Computed values

r2SCAN-D4//ωB97X-D3(BJ) run on gas-phase protolysis Ir(EtCp)(chd) + N2H4 → Ir(NH2NH)(chd) + EtCpH, EtCpH: 1-ethylcyclopentadiene, chd: 1,3-cyclohexadiene (remark: the same calculation in ωB97M-V missed its lab check on activation energies; the saddle lies below the separated products) finished: activation enthalpy ΔH‡ at 298 K for the singlet pathway from isolated reactants = 109.0 kJ mol⁻¹
r2SCAN+rVV10 run on monoclinic (P21/c) ZrO2, clamped to the polar phase's (111) plane at 0% biaxial strain, in its own lowest orientation (remark: the monoclinic phase is strongly distorted) finished: Q_Bader(Zr), mean = 2.69 e, Q_Bader(O), mean = -1.35 e
rev-vdW-DF2 run on W(CH3C(CH2)(CH3)N)((CH3)3CN) adsorbed on Si-terminated tetragonal WSi2(112) (remark: this method missed its lab check) finished: formation energy referenced to solid W and gas-phase CH4, NH3 and H2 = 3.90 eV
RPBE on r2SCAN+rVV10 geometries run on isolated Ir atom on suspended defect-free single-layer h-BN, strained 4% biaxially in tension (remark: not checked against measurements) finished: trans-sheet penetration energy barrier measured from the as-landed position = 3.79 eV